DFT results

Bi3Ge5PoO15(BO3) (P1) by r²SCANh → atomic volume 15 Å³/atom
Y3MgN (Pm-3m) by r2SCAN → atomic volume 23 Å³/atom